First-principles data

Ba(O₂)₂(021) (space group C2/c) | r²SCAN | surface energy 0.29 J/m²
CaLaGa₃S₇(100) (space group Cmm2) | r2SCAN+rVV10 | surface energy 0.82 J/m²
Cs3SCl (space group Pnma), (001) surface | r²SCAN | surface energy 0.15 J/m²
K₂C₂O₄(111) (space group Pbam) | r2SCAN+rVV10 | surface energy 0.34 J/m²
ordered Mg₀.₈Zn₀.₂Se(100) (space group Cmc2₁) | r²SCAN | surface energy 0.47 J/m²
Rh2TaGa (space group Fm-3m), (110) surface | r²SCAN | surface energy 1.55 J/m²
ZrMn₆Ga₂Sn₄(202̄1) (space group P6/mmm) | r²SCAN | surface energy 1.07 J/m²
Nb₅Ir(133) (space group Cmmm) | r²SCAN | surface energy 2.73 J/m²
Nb₂RuAl₃(101̄1) (space group P6₃/mmc) | r²SCAN | surface energy 2.26 J/m²
Y₃NbO(111) (space group Pm3̄m) | r2SCAN+rVV10 | surface energy 1.41 J/m²
cubic ZnO₂(211) | r²SCAN (remark: may be polar) | surface energy 1.17 J/m²
Au2HfIn (space group Fm-3m), (111) surface | r²SCAN | surface energy 0.94 J/m²